Calculated properties

| compound | case | method | remark | result |
|---|---|---|---|---|
| w-ZnS:Mg with Mg at 41.7% of cation sites | stress-free, single Zn28Mg20S48 special quasirandom structure, collective polarization reversal through the hexagonal-BN-like intermediate | r²SCAN+rVV10 | - | volume per cation site at the transition state 39.95 Å³; lattice parameter ratio c/a of the transition-state structure 1.351; computed band gap Eg (at the transition state) 2.16 eV |
| beryllium and zirconium co-doped GaN, rocksalt phase, at 16.7% and 16.7% of the cation sites, respectively | zero stress, one Ga32Be8Zr8N48 special quasirandom structure (SQS) | r²SCAN+rVV10 | - | average volume per cation 20.14 Å³ |
| polar orthorhombic (Pca21) Hf0.5Zr0.5O2 with Y on 3.12% of the cation sites and H on 1.56% of the anion sites | stress-free, one quasi-random Zr16Hf15YO63H cell, uniform polarization reversal through the tetragonal structure | r²SCAN+rVV10 | - | volume per cation site at the transition state 33.68 Å³; computed band gap Eg (at the transition state) 4.76 eV |
| Pca2₁ Hf0.5Zr0.5O2 | (101)-oriented film at 0% epitaxial strain, biaxial, one Hf16Zr16O64 special quasirandom structure, uniform switching through the t-phase | r²SCAN+rVV10 | - | volume per cation site at the transition state 33.43 Å³; computed band gap Eg (at the transition state) 4.89 eV |
| polar orthorhombic (Pca21) ZrO2 with Sn on 6.25% of the cation sites | (001) film at -2% biaxial strain, one quasi-random Zr30Sn2O64 cell, uniform polarization reversal through the tetragonal structure | r²SCAN+rVV10 | - | volume per cation site at the transition state 33.03 Å³; computed band gap Eg (at the transition state) 4.42 eV |
| HfO2:(Sr,Nb) in the polar Pca2₁ phase, on 3.12% and 6.25% of cation sites respectively | zero stress, single Hf29Nb2SrO64 SQS, homogeneous polarization switching via Pbcm, O ions crossing the cation planes | r²SCAN+rVV10 | - | volume per cation site at the transition state 32.60 Å³; computed band gap Eg (at the transition state) 3.66 eV |
| S-substituted polar orthorhombic HfO2 (Pca2_1) with S on 3.12% of the anion sites | uniform switching with interconversion of polar and spacer layers, Hf32O62S2 supercell, no external stress | r²SCAN+rVV10 | - | volume per cation site at the transition state 35.47 Å³; computed band gap Eg (at the transition state) 3.51 eV |
| antipolar orthorhombic (Pbca) Hf0.5Zr0.5O2 doped with 6.25 cat.% Er, charge-compensated by oxygen vacancies on 1.56% of the O sites | film constrained in plane to the (001) net of the polar phase, biaxially strained by -2%, own lowest-energy orientation, alloy modeled by one Hf15Zr15Er2O63 SQS | r²SCAN+rVV10 | - | average volume per cation 33.59 Å³; mean in-plane stress (tensile positive) -0.1 GPa |
| polar orthorhombic ZrO2 (space group 29) with cation-site Al at 12.5% and compensating O vacancies on 3.12% of the O sublattice | film constrained in plane to the (111) net of the polar phase, biaxially strained by +2%, own lowest-energy orientation, alloy modeled by one Zr28Al4O62 SQS | r²SCAN+rVV10 | the best-oriented polar phase is strongly distorted | average volume per cation 33.88 Å³; mean in-plane stress (tensile positive) 4.2 GPa |
| ZrO2:(Zn,Mo) in the polar Pca2₁ phase, on 3.12% and 3.12% of cation sites respectively | fully relaxed at zero stress, one Zr30ZnMoO64 special quasirandom structure, uniform switching path that exchanges the polar and spacer layers | r²SCAN+rVV10 | the band's highest image may be no saddle; another path to the same state is lower | volume per cation site at the transition state 36.83 Å³; computed band gap Eg (at the transition state) 2.53 eV |
| w-GaN:Cr with Cr at 8.33% of cation sites | zero stress, one Ga44Cr4N48 special quasirandom structure (SQS) | r²SCAN+rVV10 | - | average volume per cation 22.70 Å³; lattice constant ratio (c/a) 1.625; internal parameter u averaged over the cell 0.3771; M_tot per cell (spin only, FM start) 12 μ_B |
| antipolar orthorhombic Hf0.5Zr0.5O2 (space group Pbca) in which aluminum substitutes for 6.25% of the cations and hydrogen for 3.12% of the anions | zero stress, one Hf15Zr15Al2O62H2 special quasirandom structure (SQS) | r²SCAN+rVV10 | - | average volume per cation 32.68 Å³ |
| polar orthorhombic (Pca21) Hf0.5Zr0.5O2 with Y on 12.5% of the cation sites and F on 6.25% of the anion sites | stress-free, one quasi-random Hf14Zr14Y4O60F4 cell, uniform polarization reversal through the tetragonal structure | r²SCAN+rVV10 | the tetragonal structure is distorted | volume per cation site at the transition state 34.30 Å³; computed band gap Eg (at the transition state) 4.71 eV |
| polar orthorhombic HfO2 (space group 29) with cation-site La at 6.25% and compensating O vacancies on 1.56% of the O sublattice | (001)-oriented film at 0% epitaxial strain, biaxial, one Hf30La2O63 special quasirandom structure, uniform switching through the t-phase | r²SCAN+rVV10 | the tetragonal structure is distorted | volume per cation site at the transition state 33.91 Å³; computed band gap Eg (at the transition state) 4.10 eV |
| non-polar orthorhombic (Pbcn) HfO2 with Si on 6.25% of the cation sites and Ti on 6.25% of the cation sites | stress-free, one quasi-random Hf28Si2Ti2O64 cell | r²SCAN+rVV10 | - | average volume per cation 34.80 Å³ |
| Ca-Hf codoped zincblende Al0.75Sc0.25N with 8.33% and 8.33% of the cations replaced, respectively | zero stress, one Al28Sc12Hf4Ca4N48 special quasirandom structure (SQS) | r²SCAN+rVV10 | - | average volume per cation 24.44 Å³ |
| (Ca, Hf) co-doped layered hexagonal GaN with 16.7% Ca and 16.7% Hf on the cation sites, layers held flat | lattice-matched in plane to wurtzite (0001), biaxially strained by 0%, one SQS supercell (Ga32Ca8Hf8N48) | r²SCAN+rVV10 | - | average volume per cation 24.30 Å³; lattice constant ratio (c/a) 1.496; mean in-plane stress (tensile positive) -13.8 GPa |
| (Zn, Si) co-doped layered hexagonal Al0.67Sc0.33N with 4.17% Zn and 4.17% Si on the cation sites, layers held flat | zero stress, one Al28Sc16Si2Zn2N48 special quasirandom structure (SQS) | r²SCAN+rVV10 | - | average volume per cation 21.82 Å³; lattice constant ratio (c/a) 1.249 |
| Al-doped antipolar Pbca ZrO2 (Al on 6.25% of cation sites, compensating vacancies on 1.56% of O sites) with the dopants filling adjacent cation planes normal to the polar-phase c axis one after another | supercell of Zr30Al2O63, σij = 0 for all components | r²SCAN+rVV10 | - | average volume per cation 33.23 Å³ |
| Ce-substituted Pca2₁ HfO2, 12.5% of cation sites | film constrained in plane to the (111) net of the polar phase, biaxially strained by +2%, own lowest-energy orientation, alloy modeled by one Hf28Ce4O64 SQS | r²SCAN+rVV10 | - | average volume per cation 34.95 Å³; mean in-plane stress (tensile positive) 6.7 GPa |
| Ti:Hf0.5Zr0.5O2 in the non-polar Pbcn phase, 12.5% Ti on cation sites | film constrained in plane to the (001) net of the polar phase, biaxially strained by -2%, own lowest-energy orientation, alloy modeled by one Hf14Zr14Ti4O64 SQS | r²SCAN+rVV10 | - | average volume per cation 35.52 Å³; mean in-plane stress (tensile positive) -1.6 GPa |
| AlN (wurtzite), Mg content 8.33% and Si content 8.33% of cation sites | (0001)-oriented film at +1% biaxial strain, single Al40Mg4Si4N48 special quasirandom structure, lowest unconstrained polarization-switching path found for 48 formula units | r²SCAN+rVV10 | - | volume per cation site at the transition state 21.44 Å³; lattice parameter ratio c/a of the transition-state structure 1.599; computed band gap Eg (at the transition state) 3.70 eV |
| Ba:Hf0.75Zr0.25O2 in the non-polar Pbcn phase, with Ba on 3.12% of cation sites and compensating V_O on 1.56% of O sites | zero stress, one Hf23Zr8BaO63 special quasirandom structure (SQS) | r²SCAN+rVV10 | - | average volume per cation 36.52 Å³ |
| rock salt Al0.75Sc0.25N with As on 8.33% of the anion sites | stress-free, one quasi-random Al36Sc12N44As4 cell | r²SCAN+rVV10 | - | average volume per cation 20.32 Å³ |
| Li-V codoped zincblende AlN with 8.33% and 8.33% of the cations replaced, respectively | zero stress, one Al40Li4V4N48 special quasirandom structure (SQS) | r²SCAN+rVV10 | an electronic state is unsure | average volume per cation 21.07 Å³ |
| wurtzite GaN with Zn on 8.33% of the cation sites and Ti on 8.33% of the cation sites | (0001) film at +2% biaxial strain, one quasi-random Ga40Zn4Ti4N48 cell, uniform polarization reversal through the layered hexagonal structure | r²SCAN+rVV10 | - | volume per cation site at the transition state 22.08 Å³; lattice parameter ratio c/a of the transition-state structure 1.472; computed band gap Eg (at the transition state) 1.89 eV |
| polar orthorhombic Hf0.5Zr0.5O2 (space group 29) with cation-site Sr at 3.12% and compensating O vacancies on 1.56% of the O sublattice | ε = +3% (biaxial), (001) film, Zr16Hf15SrO63 SQS supercell, uniform P reversal, spacer and polar layers trading places | r²SCAN+rVV10 | - | volume per cation site at the transition state 35.40 Å³; computed band gap Eg (at the transition state) 3.94 eV |
| Ti-substituted Pca2₁ HfO2, 6.25% of cation sites | (001)-oriented film at +1% biaxial strain, single Hf30Ti2O64 special quasirandom structure, lowest unconstrained polarization-switching path found for 32 formula units | r²SCAN+rVV10 | the saddle is unconfirmed | volume per cation site at the transition state 33.72 Å³; computed band gap Eg (at the transition state) 3.50 eV |
| yttrium-substituted HfO2 in the ferroelectric o-phase (Pca21) with a cation doping level of 6.25%, a compensating vacancy concentration of 1.56% of O sites and sequential dopant filling of adjacent (001) cation layers | lowest unconstrained ferroelectric switching pathway identified for 32 f.u., Hf30Y2O63 supercell, zero external stress | r²SCAN+rVV10 | - | volume per cation site at the transition state 33.48 Å³; computed band gap Eg (at the transition state) 4.33 eV |
| polar orthorhombic (Pca21) HfO2 with Al on 3.12% of the cation sites, Y on 3.12% of the cation sites and compensating vacancies on 1.56% of the O sites | stress-free, one quasi-random Hf30AlYO63 cell, uniform polarization reversal with oxygen crossing the cation planes, through Pbcm | r²SCAN+rVV10 | - | volume per cation site at the transition state 32.51 Å³; computed band gap Eg (at the transition state) 4.14 eV |
| polar orthorhombic ZrO2 (space group 29) with cation-site In at 6.25% and compensating O vacancies on 1.56% of the O sublattice | (111)-oriented film at -2% epitaxial strain, biaxial, one Zr30In2O63 special quasirandom structure, uniform switching through the t-phase | r²SCAN+rVV10 | - | volume per cation site at the transition state 33.63 Å³; computed band gap Eg (at the transition state) 3.74 eV |
| layered hexagonal (held flat) AlN with Y on 33.3% of the cation sites | clamped to the wurtzite phase's (0001) plane at 0% biaxial strain, one quasi-random Al32Y16N48 cell | r²SCAN+rVV10 | - | average volume per cation 23.81 Å³; lattice constant ratio (c/a) 1.468; mean in-plane stress (tensile positive) -17.8 GPa |